DFT results

compound & symmetry & functional & result \\
\hline
Ca2YGa6 & P6/mmm & r2SCAN & average partial charge on calcium by Bader partitioning 1.40 e; average partial charge on yttrium by Bader partitioning 1.67 e; average partial charge on gallium by Bader partitioning -0.75 e \\
dhcp praseodymium & P6$_3$/mmc & r2SCAN & average partial charge on praseodymium by Bader partitioning 0.00 e \\
VAsO4 & Pnna & r2SCAN & average partial charge on vanadium by Bader partitioning 2.33 e; average partial charge on arsenic by Bader partitioning 1.87 e; average partial charge on oxygen by Bader partitioning -1.05 e \\
monoclinic SrBiF$_5$ & C2/c & r2SCAN & average partial charge on strontium by Bader partitioning 1.75 e; average partial charge on bismuth by Bader partitioning 2.27 e; average partial charge on fluorine by Bader partitioning -0.80 e \\
C10H8N2O4S & P-1 & r2SCAN+rVV10 & average partial charge on carbon by Bader partitioning 0.27 e; average partial charge on hydrogen by Bader partitioning 0.19 e; average partial charge on oxygen by Bader partitioning -0.88 e; average partial charge on nitrogen by Bader partitioning -0.55 e; average partial charge on sulfur by Bader partitioning 0.41 e \\
tetragonal LaZr$_4$Zn$_5$ & P4/mmm & r2SCAN & average partial charge on lanthanum by Bader partitioning 0.97 e; average partial charge on zirconium by Bader partitioning 1.10 e; average partial charge on zinc by Bader partitioning -1.07 e \\
orthorhombic La$_2$TiO$_5$ & - & r2SCAN & average partial charge on lanthanum by Bader partitioning 2.17 e; average partial charge on titanium by Bader partitioning 2.26 e; average partial charge on oxygen by Bader partitioning -1.32 e \\
tetragonal PrNi$_2$Sb$_2$ & I4/mmm & r2SCAN & average partial charge on praseodymium by Bader partitioning 1.53 e; average partial charge on nickel by Bader partitioning -0.31 e; average partial charge on antimony by Bader partitioning -0.45 e \\